Calculated properties

At the PET-OMat-S (machine-learned potential) level, a neutral nitrogen vacancy (V_{N}) (site 3 of 3) in N5 Sc4 Y1 in R-3m (30-site supercell, all Δμ = 0 relative to the elemental phases) shows a formation energy of 3.20 eV.

At the mBJ level, ordered Sn0.5Si0.5O2 in I4_1md shows a mean electron effective mass of 0.35 m_e.

At the DFT (PBEsol) level, zinc substituting for aluminum (Zn_{Al}) (4-fold site) in Al3 Au1 La1 in I4mm (1-in-15 replacement) shows a density of states within about 0.4 eV of the Fermi level of 0.334 states/eV per atom.

At the PET-MAD-S 1.6 (machine-learned potential) level, the (11-20) surface of ordered Ga0.5Al0.5P in R3m (5.8 Å thin film) shows a surface energy of 1.00 J/m2.

According to MACE-MPA-0 (machine-learned potential), arsenic substituting for selenium (As_{Se}) (site 2 of 3) in ordered WS0.5Se1.5 in P3m1 (1-in-12 replacement) (remark: doubtful: it includes the strain energy of another functional's geometry) has a substitution energy of 1.27 eV.

According to DFT (PBEsol), copper substituting for cobalt (Cu_{Co}) in Al3 Co1 Ni2 in P-3m1 (1-in-6 replacement) has a density of states within about 0.4 eV of the Fermi level of 0.525 states/eV per atom.

According to DFT (PBEsol), tantalum substituting for niobium (Ta_{Nb}) (site 2 of 3) in Nb3 W1 in Pmmm (-0.8% biaxial strain in the (100) plane (cubic {110}), 1 in 24 substituted) has a substitution energy of 0.03 eV.

According to r²SCAN+rVV10, manganese substituting for molybdenum (Mn_{Mo}) in Al10 Mo1 Nb1 in R-3 (1-in-4 replacement) has a density of states within about 0.4 eV of the Fermi level of 0.228 states/eV per atom and a spin polarisation near the Fermi level of -0.44 %.